| formula | symmetry | system | method | remark | result |
|---|---|---|---|---|---|
| Ga2Ir3Zr2 | R-3m, No. 166 | - | r2SCAN+rVV10+SOC | doubtful: it includes the strain energy of another functional's geometry | ΔE_f -0.73 eV/atom |
| Br6InRb | P1, No. 1 | - | r²SCAN | - | ρ 3.463 g/cm3; average nearest-neighbor distance 2.628 Å; length of lattice vector a 6.431 Å; lattice constant b 6.884 Å; cell parameter along the c axis 7.708 Å; mean bond length between the In site and its 4 nearest neighbours 2.528 Å |
| MnGa2Se4 | I-4 | - | WC | doubtful: it includes the strain energy of another functional's geometry | ΔE_f -0.50 eV/atom |
| Al2GaN4Sc | P3m1, No. 156 | - | LDA | - | m_h* (harmonic average over directions) 0.841 mₑ; Hill-averaged shear modulus G_H 81.47 GPa; Young's modulus (Voigt–Reuss–Hill average) 213.8 GPa; elastic constant C11 325.3 GPa; elastic constant C12 127.5 GPa |
| Ba3La3AlGa2Si3 | C2 | - | HSE06 | - | calculated electronic band gap 0.00 eV |
| HgP2 | C2/m, No. 12 | - | rev-vdW-DF2 | - | density of states within about 0.2 eV of the Fermi energy 0.355 states/eV per atom; average Fermi velocity 7.484 10⁵ m/s |
| KMg2Cd2As3 | R-3m | - | PBEsol | - | average volume per atom 25.2 Å³/atom |
| Pt2AgZn | P4/mmm | at 6 GPa | HSE06 | - | calculated electronic band gap 0.00 eV |